According to transition-state theory on RPBE//r2SCAN+rVV10, the reaction GeH4(g) → GeH3* + H* (dissociative adsorption) at two neighbouring top atoms (bare Si and bare Si) on Si(111) with H termination away from the reaction site (periodic surface cell, 1.15 nm²) (remark: r2SCAN+rVV10 missed its lab check on barriers) has a log10 of the rate of crossing the barrier in s⁻¹ (from the gas at 1 Torr, per free site, 400 °C) of 1.5, a log10 of the rate of crossing the barrier in s⁻¹ (from the gas at 1 Torr, per free site, 600 °C) of 1.9, a log10 of the rate of crossing the barrier in s⁻¹ (from the gas at 1 Torr, per free site, 800 °C) of 2.2 and a log10 of the rate of crossing the barrier in s⁻¹ (from the gas at 1 Torr, per free site, 1000 °C) of 2.4.